Computed values

Compound & Case & Theory & Remark & Monolayer thickness d between the uppermost atoms of the uncoated substrate and of the molecules, neglecting H [angstrom] \\
\hline
bare AlN(10-10) & ordered monolayer of the carboxylic acid C7HF5O2 (R-COOH → RCOO* + H*, R = pentafluorophenyl, H* on a surface anion), 2.59 molecules per nm², 2 per cell & rev-vdW-DF2 & this kind of calculation missed its lab check & 7.3 \\
bare Al(111) substrate & ordered monolayer of the alcohol C8H18O (R-OH → RO* + ½ H2, R = octyl), molecules packed at 4.15 per nm², 2 to a cell & rev-vdW-DF2 & this kind of calculation missed its lab check & 9.1 \\
bare Ir(111) substrate & ordered monolayer of the carboxylic acid C12H24O3 (R-COOH → RCOO* + ½ H2, R = 11-hydroxyundecyl), molecules packed at 4.49 per nm², 2 to a cell & rev-vdW-DF2 & this kind of calculation missed its lab check & 14.1 \\
bare Au(111) substrate & ordered monolayer of the phosphonic acid C11H26NO3P (R-PO(OH)2 → RPO3H* + ½ H2, R = 11-aminoundecyl), molecules packed at 4.58 per nm², 1 to a cell & rev-vdW-DF2 & this kind of calculation missed its lab check; without the herringbone reconstruction & 15.2 \\